{"compound": "V_O + 2 H near the m-HfO2(001)/a-SiO2 interface", "system": "0.7 Å from interface 1, on the monoclinic HfO2 side", "method": "hybrid DFT (HSE06)", "remark": "one site in one model", "net spin moment (charge state 0) [μB]": 0.00}
{"compound": "hydroxylated monoclinic HfO2(-111), with 2.3 terminal OH and 2.3 bridging OH per nm²", "system": "band of the Hf-N stretch of NH bonded to C and Hf (mixed with the skeletal bend at CH bonded to two C; bend of NH bonded to C and Hf; the higher in wavenumber of 2 such; one mode per cell) at the reacting site after the step OH* + aniline → NHPh* + H2O, 1.3 nm² cell", "method": "rev-vdW-DF2", "remark": "the product may have lower forms", "mean length of the stretching bonds [Å]": 2.143}
{"compound": "acetylacetonate (acac) adlayer on Pt(111)", "system": "1.69 nm² cell, acac: acetylacetonate", "method": "r2SCAN+rVV10//rev-vdW-DF2", "remark": "not checked against measurements", "mean formation energy per adsorbate (4.1 per nm², against CH4(g), H2O(g) and H2(g)) [eV]": 5.80, "mean formation energy per adsorbate (5.3 per nm², against CH4(g), H2O(g) and H2(g)) [eV]": 6.27}
{"compound": "corundum (alumina)", "system": "Cl on the O site adjacent to Ge on the Al site (Cl_O–Ge_Al), charge +1, spin 1/2, about C1 symmetry, nucleus: Ge with 5 O at 1.83 to 2.21 Å and 1 Cl at 2.38 Å, part of the defect and with the most spin", "method": "hybrid DFT (HSE06)", "remark": "this charge is never the stable one; the isotropic part lacks core polarization", "principal ⁷³Ge hyperfine value (smallest in size) [MHz]": -1513, "principal ⁷³Ge hyperfine value (middle in size) [MHz]": -1514, "principal ⁷³Ge hyperfine value (largest in size) [MHz]": -1520}
{"compound": "surface-fluorinated wurtzite ZnO(10-10), θ(F) = 11.9 nm⁻²", "system": "ligand transfer F* + BI3 → I* + BFI2, which hands I to a top Zn atom (originally bonded to 4 F and 1 O), 1.34 nm² slab cell", "method": "ωB97M-V//r2SCAN+rVV10", "remark": "r2SCAN+rVV10 missed its lab check on barriers; a higher saddle may lie on the way; the surface is metastable, as it has a lower form", "activation barrier (from the adsorbed state) [eV]": 0.12, "transition-state energy (relative to the separated reactants) [eV]": -1.36, "reverse barrier (from the adsorbed products) [eV]": 0.27}
{"compound": "amorphous oxide of In and Ga in the atomic ratio 1:1", "system": "O atom (bonded to 3 Ga; 2.92 Å from the defect) at an O vacancy holding one H (charge +1; as H on metal; the missing O was bonded to 3 Ga; nearest metals Ga at 1.7 Å, Ga at 2.0 Å, Ga at 2.3 Å, Ga at 3.3 Å and In at 3.5 Å)", "method": "LAK on r2SCAN geometries", "remark": "such values missed their lab check; a learned potential made the glass", "quadrupole coupling C_Q of ¹⁷O [MHz]": 5.96}
{"compound": "Rh", "space_group": "Fm-3m", "system": "H-O pair (interstitial H and interstitial O), 108-site supercell, 2.20 Å apart, sharing no host neighbours, H beside 3 Rh, O beside 4 Rh", "method": "PBEsol on rescaled r2SCAN geometries", "remark": "not checked against measurements", "binding energy (positive if they attract) [eV]": -0.137}
{"compound": "Al(C2H5)2(2,4-pentanedionate) on RuAl(110) with Al/Ru termination", "system": "acac: acetylacetonate", "method": "rev-vdW-DF2", "longest C-C bond length within the adsorbate [Å]": 1.54, "C-O bond length within the adsorbate [Å]": 1.41, "Al-O bond length within the adsorbate [Å]": 1.88}
{"compound": "amorphous InGaZnO4 (cooled at 3 K/ps)", "system": "Zn atom (bonded to 5 O at 1.92 to 2.17 Å), defect-free, quenched sample 6", "method": "HSE06 on r2SCAN geometries", "remark": "such values missed their lab check; a learned potential made the glass; the sign means little, as η is near 1", "quadrupole coupling C_Q of ⁶⁷Zn [MHz]": -14.6}
{"compound": "reaction Si(OSiH3)3-OH + HO2⁻ (aq, Si-O cleavage, anion O-O bond kept, SiO2 cluster model)", "system": "3 added explicit waters, c(etchant) = 1 mol/L, along the associative path", "method": "PBE0-D3(BJ)/SMD//B3LYP-D4", "remark": "this method missed its lab check", "Gibbs energy of the first transition state relative to the separated reactants (Si-O forms, 25 °C) [kJ/mol]": 34.2, "Gibbs energy of the first intermediate relative to the separated reactants (adduct, 25 °C) [kJ/mol]": 10.4, "Gibbs energy of the second transition state relative to the separated reactants (H transfer, 25 °C) [kJ/mol]": 44.7, "Gibbs energy of the second intermediate relative to the separated reactants (adduct, 25 °C) [kJ/mol]": 43.1, "Gibbs energy of the third transition state relative to the separated reactants (Si-O breaks, 25 °C) [kJ/mol]": 56.5}
{"compound": "B1 magnesium oxide", "system": "Sc on the Mg site adjacent to a vacancy on the Mg sublattice (Sc_Mg–V_Mg), charge +1, spin 1, about C2v symmetry, nucleus: Sc with 6 O at 2.04 to 2.18 Å, part of the defect, 4.6 Å from the atom with the most spin", "method": "r2SCAN on HSE06 geometries", "remark": "not checked against measurements; HSE06, which gave the structure, may spread the hole too far", "quadrupole coupling eQVzz/h of ⁴⁵Sc [MHz]": 7.83}
{"compound": "polar orthorhombic (Pca21) ZrO2 with Ca on 6.25% of the cation sites and Mo on 6.25% of the cation sites", "system": "stress-free, one quasi-random Zr28Ca2Mo2O64 cell, uniform polarization reversal with oxygen crossing the cation planes, through Pbcm", "method": "r2SCAN+rVV10", "remark": "this method missed its lab check; real films switch at far lower fields", "intrinsic coercive field from the path's steepest slope (forward) [MV/cm]": 13.4, "intrinsic coercive field from the path's steepest slope (backward) [MV/cm]": 12.8}
{"compound": "rutile germanium dioxide", "space_group": "P4_2/mnm", "system": "Pt on the Ge site (Pt_Ge), charge +1, spin 1/2, about D2h symmetry, nucleus: O with 3 Ge at 1.88 to 1.90 Å, 3.92 Å from the atom with the most spin, mean of 8 alike", "method": "DD-PBE0 on HSE06 geometries", "isotropic ¹⁷O hyperfine coupling a [MHz]": -0.53, "axial ¹⁷O hyperfine coupling b (A∥ = a + 2b) [MHz]": -1.26, "quadrupole coupling eQVzz/h of ¹⁷O [MHz]": 7.95, "net spin on the atom (in its Voronoi cell) [electrons]": 0.006}
{"compound": "α-cristobalite SiO2(101) with 4.9 single silanols per nm²", "system": "band of the symmetric Si-C stretch of CH3 bonded to Si (mixed with the symmetric Si-O stretch of O bonded to two Si; one mode per cell) at the reacting site before the step O-SiMe3* + AlMe3 → O-AlMe2* + SiMe4 (earlier: SiMe3(NMe2) binds at O-H and loses NMe2 as HNMe2), 1.6 nm² cell", "method": "r2SCAN+rVV10", "remark": "such values missed their lab check in r2SCAN+rVV10; less sure, as it couples to atoms that were held", "harmonic wavenumber [cm-1]": 600, "harmonic wavenumber with D in place of H [cm-1]": 545}
{"compound": "amorphous In-Zn oxide (In:Zn = 5:1)", "system": "In atom (bonded to 6 O; 3.59 Å from the defect) at an O vacancy holding one H (charge -1; as H on metal; the missing O was bonded to 4 In; nearest metals In at 1.7 Å, In at 2.4 Å, In at 2.4 Å, In at 2.8 Å and Zn at 3.4 Å)", "method": "DFT (r2SCAN)", "remark": "not checked against measurements; a learned potential made the glass; metals trap two of the electrons, and in HSE06 such forms are almost never as stable as charge +1; without the cell's charged background, about 0.2 eV higher per unit of positive charge; with the core hole its sign may differ", "initial-state In 1s binding-energy shift (relative to its element's mean in the defect-free film) [eV]": -0.15, "initial-state In 1s binding-energy shift (relative to the same atom without the defect) [eV]": -0.02}
{"compound": "Mg-substituted GaAlAs2 (P-4m2, 3.12% of Al atoms replaced, dopant density 3.4×10²⁰ cm⁻³)", "system": "periodically doped ordered alloy, neutral impurities, r2SCAN cell parameters from before doping, excluding SOC", "method": "LAK on r2SCAN geometries", "remark": "not checked against measurements", "energy of the conduction valley at Γ relative to the band edge (undoped host) [eV]": 0.144, "change on doping in the energy of the conduction valley at Γ relative to the band edge [eV]": -0.004, "energy of the conduction valley at 0.94 of the way from Γ to M relative to the band edge (undoped host) [eV]": 0.248, "change on doping in the energy of the conduction valley at 0.94 of the way from Γ to M relative to the band edge [eV]": 0.006}
{"compound": "an SnS-type monolayer of SnSiS2 (Si and S above, Sn and S below)", "system": "in a form with no polar shift, on the polar form's lattice", "method": "DFT (r2SCAN)", "remark": "not checked against measurements; the gap closes away from the polar form, so it's sensitive to the k-mesh", "energy relative to the polar form [meV per 4-atom cell]": 1129.20}
{"compound": "Si(001)-2x1 with a chemisorbed H layer", "system": "band of the bend of GeH bonded to Ge and two Si (4 modes per cell) at the reacting site before the step BH3(g) + H* → BH2* + H2(g) (at a surface Ge atom next to Ge), 2.4 nm² per periodic cell", "method": "r2SCAN+rVV10", "remark": "not checked against measurements", "infrared intensity (per cell, field normal to the surface) [km/mol]": 0.2}
{"compound": "TiN(111)/o-Hf0.5Zr0.5O2/TiN(111) capacitor with 5.6 excess O atoms/nm²", "system": "Ti atom (bonded to 2 N at 2.07 to 2.08 Å, 3 O at 2.11 to 2.58 Å and 1 Cl at 2.35 Å; bonded to the added Cl; in the electrode's outer plane that the polarization points towards) at Cl on N's site (0.9 Å into the electrode from the electrode's outer plane that the polarization points towards) in a stack", "method": "LAK ΔSCF on r2SCAN geometries", "remark": "atoms' shifts narrowly missed their lab check; one small model of the interface; the oxide has a head-to-head domain wall", "core-level Ti 2p3/2 binding energy (from the Fermi level, calibrated to one measured line) [eV]": 454.11, "core-level Ti 2p binding-energy shift (relative to the mean line inside the electrode without the defect) [eV]": -0.91}
{"compound": "amorphous oxide with a metal composition of In:Ga:Zn = 1:2:1", "system": "In atom (bonded to 5 O; 2.85 Å from the defect) at an O vacancy (charge 0; the missing O was bonded to 1 In and 2 Ga; nearest metals Ga at 1.6 Å, Ga at 1.6 Å, In at 2.9 Å, Ga at 3.1 Å and Zn at 3.1 Å)", "method": "DFT (r2SCAN)", "remark": "not checked against measurements; a learned potential made the glass; with the core hole its sign may differ", "initial-state In 1s binding-energy shift (relative to its element's mean in the defect-free film) [eV]": -0.34, "initial-state In 1s binding-energy shift (relative to the same atom without the defect) [eV]": -0.02}
{"compound": "amorphous In-Zn oxide (In:Zn = 1:2)", "system": "O atom (bonded to 4 Zn; 3.66 Å from the defect) at an O vacancy holding one H (charge +1; as H on metal; the missing O was bonded to 4 Zn; nearest metals Zn at 1.8 Å, Zn at 1.8 Å, Zn at 2.0 Å, Zn at 2.4 Å and Zn at 3.1 Å)", "method": "LAK on r2SCAN geometries", "remark": "such values missed their lab check; a learned potential made the glass", "quadrupole coupling C_Q of ¹⁷O [MHz]": 2.52}
{"compound": "HZO (HfZrO4)", "space_group": "P-1", "system": "Pt on the Hf site (Pt_Hf), atomically ordered alloy", "method": "hybrid DFT (HSE06)", "remark": "spin-orbit coupling matters here, and is left out; less sure for a partly filled d or f shell; a charge may not be stable; the carriers may be the host's own; the host's gap may be too narrow", "transition level above valence band (+2/+1) [eV]": 0.03, "transition level below conduction band (+2/+1) [eV]": 5.42}
{"compound": "O-vacancy defect near the interface of an amorphous Al2O3 film on amorphous SiO2", "system": "d = 3.2 Å from interface 2 into a-Al2O3, local coordination 3 × Al", "method": "hybrid DFT (HSE06)", "remark": "one site in one model; one charge is only metastable; the glass itself may hold the carrier; this method missed its lab check; includes rebonding", "vertical level above valence band of amorphous Al2O3 (charge -1 to 0) [eV]": 4.26, "relaxation energy after the vertical transition (charge -1 to 0) [eV]": 1.48, "mass-weighted displacement ΔQ between the charge states (0/-1) [amu^½ Å]": 4.7}
{"compound": "fluorinated r-SnO2(110) with 4.7 terminal F and 4.7 μ-F per nm²", "system": "etch step *SnF2 + *O + HF(g) + HF(g) → *SnF2-F + *O-H + HF(g) (HF splitting its H-F bond over SnF2 and O, with a second HF as the proton's relay), r(Sn–O) 2.02, 2.02, 2.03 and 2.03 Å, r(Sn–F) 2.08 and 2.08 Å in the initial state, 1.29 nm² cell", "method": "r2SCAN+rVV10", "remark": "not checked against measurements; sensitive to the slab's thickness", "activation barrier (from the adsorbed state) [eV]": 1.17, "transition-state energy (relative to the separated reactants) [eV]": 0.19, "reverse barrier (from the adsorbed products) [eV]": 0.03, "overall barrier (largest rise from any state to a later one, desorption included) [eV]": 1.86}